NaAs [P2_12_12_1] by r2SCAN → theoretical band gap 0.9 eV